formula  symmetry  case  functional  result
Ti4Mg8O7N5  C2/m  -  r²SCAN  smallest eigenvalue of the plasma frequency tensor 0.01 eV; second-highest principal plasma energy divided by the highest 0.84; solar absorptivity of a planar surface 62 %; luminous transmittance in daylight (200 nm film) 1 %; negative of the ratio of the real to the imaginary part of the permittivity at 555 nm 0.00; reflectance (555 nm) 16 %
Ba4O3  R-3m  -  r²SCAN  smallest eigenvalue of the plasma frequency tensor 1.70 eV; second-highest principal plasma energy divided by the highest 1; solar absorptivity of a planar surface 64 %; negative of the ratio of the real to the imaginary part of the permittivity at 1550 nm 1.05; reflectance (1550 nm) 72 %; difference in reflectivity between polarization directions at a wavelength of 1550 nm 5 points
Ba3C6NF2  R3m  -  r²SCAN  smallest eigenvalue of the plasma frequency tensor 0.22 eV; second-highest principal plasma energy divided by the highest 1; solar absorptivity of a planar surface 66 %; luminous transmittance in daylight (200 nm film) 24 %; negative of the ratio of the real to the imaginary part of the permittivity at 555 nm 0.00; reflectance (555 nm) 7 %
Bi2La5O6  I4/mmm  -  r²SCAN  smallest eigenvalue of the plasma frequency tensor 0.03 eV; second-highest principal plasma energy divided by the highest 1; solar absorptivity of a planar surface 55 %; luminous transmittance in daylight (10 nm film) 94 %; negative of the ratio of the real to the imaginary part of the permittivity at 633 nm 0.00; reflectance (633 nm) 36 %
Ta2N3  P-4m2  -  r2SCAN+rVV10  smallest eigenvalue of the plasma frequency tensor 2.11 eV; second-highest principal plasma energy divided by the highest 1; solar absorptivity of a planar surface 60 %; luminous transmittance in daylight (10 nm film) 51 %; negative of the ratio of the real to the imaginary part of the permittivity at 633 nm 0.00; reflectance (633 nm) 29 %
In2AlS4  Fd-3m  -  r²SCAN  smallest eigenvalue of the plasma frequency tensor 3.69 eV; second-highest principal plasma energy divided by the highest 1; solar absorptivity of a planar surface 63 %; luminous transmittance in daylight (10 nm film) 93 %; negative of the ratio of the real to the imaginary part of the permittivity at 633 nm 0.00; reflectance (633 nm) 6 %
K3C4S  R-3m  -  r2SCAN+rVV10  smallest eigenvalue of the plasma frequency tensor 0.10 eV; second-highest principal plasma energy divided by the highest 1; solar absorptivity of a planar surface 67 %; luminous transmittance in daylight (10 nm film) 91 %; negative of the ratio of the real to the imaginary part of the permittivity at 1064 nm 2.54; reflectance (1064 nm) 61 %
Sr6MgNiAg4  Amm2  -  r²SCAN  smallest eigenvalue of the plasma frequency tensor 2.88 eV; second-highest principal plasma energy divided by the highest 0.89; solar absorptivity of a planar surface 35 %; luminous transmittance in daylight (10 nm film) 43 %; negative of the ratio of the real to the imaginary part of the permittivity at 633 nm 0.81; reflectance (633 nm) 64 %
Bi3Y4Sr2O4Te  P4/mmm  -  r²SCAN  smallest eigenvalue of the plasma frequency tensor 0.01 eV; second-highest principal plasma energy divided by the highest 1; solar absorptivity of a planar surface 50 %; luminous transmittance in daylight (10 nm film) 86 %; negative of the ratio of the real to the imaginary part of the permittivity at 633 nm 0.00; reflectance (633 nm) 45 %
Mg13GeO12  P4/nmm  -  r²SCAN  smallest eigenvalue of the plasma frequency tensor 0.01 eV; second-highest principal plasma energy divided by the highest 1; solar absorptivity of a planar surface 56 %; luminous transmittance in daylight (200 nm film) 2 %; negative of the ratio of the real to the imaginary part of the permittivity at 555 nm 0.00; reflectance (555 nm) 29 %
SnAl2Cu13S16  I-42m  -  r²SCAN  smallest eigenvalue of the plasma frequency tensor 2.67 eV; second-highest principal plasma energy divided by the highest 0.99; solar absorptivity of a planar surface 51 %; luminous transmittance in daylight (200 nm film) 8 %; negative of the ratio of the real to the imaginary part of the permittivity at 555 nm 0.00; reflectance (555 nm) 6 %
Y3SrTe4  R-3m  -  r²SCAN  smallest eigenvalue of the plasma frequency tensor 2.53 eV; second-highest principal plasma energy divided by the highest 1; solar absorptivity of a planar surface 49 %; luminous transmittance in daylight (200 nm film) 6 %; negative of the ratio of the real to the imaginary part of the permittivity at 555 nm 0.00; reflectance (555 nm) 9 %
Zr7Al2MgN11  Cm  wavelength: 555, thickness: 200  r²SCAN  smallest eigenvalue of the plasma frequency tensor 0.08 eV; second-highest principal plasma energy divided by the highest 0.96; reflectance (555 nm) 12 %; negative of the ratio of the real to the imaginary part of the permittivity at 555 nm 0.00; lightness in CIE L*a*b* colour space 43; a* (redness/greenness) 5
Nb4O3N  Pm-3m  -  r²SCAN  smallest eigenvalue of the plasma frequency tensor 4.49 eV; second-highest principal plasma energy divided by the highest 1; solar absorptivity of a planar surface 18 %; luminous transmittance in daylight (10 nm film) 21 %; negative of the ratio of the real to the imaginary part of the permittivity at 633 nm 1.41; reflectance (633 nm) 81 %
Al3Ni4Si5  P-43m  -  r²SCAN  smallest eigenvalue of the plasma frequency tensor 6.48 eV; second-highest principal plasma energy divided by the highest 1; solar absorptivity of a planar surface 39 %; luminous transmittance in daylight (10 nm film) 50 %; negative of the ratio of the real to the imaginary part of the permittivity at 633 nm 0.00; reflectance (633 nm) 19 %
SnAuPtMg2Sb  R3m  wavelength: 633, thickness: 10  GGA-PBEsol  smallest eigenvalue of the plasma frequency tensor 5.75 eV; second-highest principal plasma energy divided by the highest 1; reflectance (633 nm) 31 %; negative of the ratio of the real to the imaginary part of the permittivity at 633 nm 0.05; lightness in CIE L*a*b* colour space 61; a* (redness/greenness) 5
Ba2Rb2O  P63/mmc  wavelength: 633, thickness: 10  r²SCAN  smallest eigenvalue of the plasma frequency tensor 1.43 eV; second-highest principal plasma energy divided by the highest 0.61; width of the transparency window above the lowest plasmon 0.00 eV; reflectance (633 nm) 43 %; negative of the ratio of the real to the imaginary part of the permittivity at 633 nm 0.42; lightness in CIE L*a*b* colour space 74
GaMgLi2  P4/nmm  -  r²SCAN  smallest eigenvalue of the plasma frequency tensor 6.22 eV; second-highest principal plasma energy divided by the highest 1; solar absorptivity of a planar surface 33 %; luminous transmittance in daylight (10 nm film) 31 %; negative of the ratio of the real to the imaginary part of the permittivity at 633 nm 0.00; reflectance (633 nm) 22 %
Ca3YO4  R-3m  -  r²SCAN  smallest eigenvalue of the plasma frequency tensor 0.50 eV; second-highest principal plasma energy divided by the highest 1; solar absorptivity of a planar surface 49 %; luminous transmittance in daylight (10 nm film) 92 %; negative of the ratio of the real to the imaginary part of the permittivity at 633 nm 2.31; reflectance (633 nm) 71 %
Li4Na2GeSbS2  I-4m2  -  r²SCAN  smallest eigenvalue of the plasma frequency tensor 0.30 eV; second-highest principal plasma energy divided by the highest 1; solar absorptivity of a planar surface 45 %; luminous transmittance in daylight (10 nm film) 77 %; negative of the ratio of the real to the imaginary part of the permittivity at 633 nm 1.10; reflectance (633 nm) 58 %
Zr2PTe2  R-3m  -  r2SCAN+D4  smallest eigenvalue of the plasma frequency tensor 1.76 eV; second-highest principal plasma energy divided by the highest 1; solar absorptivity of a planar surface 57 %; negative of the ratio of the real to the imaginary part of the permittivity at 633 nm 0.00; reflectance (633 nm) 38 %; difference in reflectivity between polarization directions at a wavelength of 633 nm 14 points
Sc6MgS8  Fm-3m  -  r²SCAN  smallest eigenvalue of the plasma frequency tensor 4.64 eV; second-highest principal plasma energy divided by the highest 1; solar absorptivity of a planar surface 53 %; luminous transmittance in daylight (200 nm film) 26 %; negative of the ratio of the real to the imaginary part of the permittivity at 555 nm 0.00; reflectance (555 nm) 2 %
Zr2CaN3  P-3m1  -  r²SCAN  smallest eigenvalue of the plasma frequency tensor 2.78 eV; second-highest principal plasma energy divided by the highest 1; solar absorptivity of a planar surface 54 %; luminous transmittance in daylight (10 nm film) 84 %; negative of the ratio of the real to the imaginary part of the permittivity at 633 nm 0.00; reflectance (633 nm) 18 %
GaRb6P2  Ibam  wavelength: 555, thickness: 200  r²SCAN  smallest eigenvalue of the plasma frequency tensor 0.88 eV; second-highest principal plasma energy divided by the highest 0.44; width of the transparency window above the lowest plasmon 0.00 eV; reflectance (555 nm) 11 %; negative of the ratio of the real to the imaginary part of the permittivity at 555 nm 0.00; lightness in CIE L*a*b* colour space 40